Within r²SCAN, monoclinic BiNiO2F in Cc is found to have an energy of formation of -1.55 eV per atom.
trigonal MgHfAl in P-31m was studied in r²SCAN, where its energy of formation equals -0.26 eV per atom.
Within r2SCAN+rVV10, Zn3Sb2As4 in P43212 is found to have an energy of formation of -0.14 eV per atom.
monoclinic Au3IrOF4 in P2_1 was studied in r²SCAN, where its energy of formation equals -0.94 eV per atom.
Within r²SCAN, monoclinic Mn2Cu2ZnAl in C2/m is found to have an energy of formation of -0.17 eV per atom.
cubic Sc2GeSe4 in Fd-3m was studied in r2SCAN+rVV10, where its energy of formation equals -1.39 eV per atom.
rhombohedral CoFe2In3GaO10 in R3m was studied in r2SCAN+U, where its energy of formation equals -1.82 eV per atom.
Within r2SCAN+U, Li7Mn9Rh7O32 in P1 is found to have an energy of formation of -1.75 eV per atom.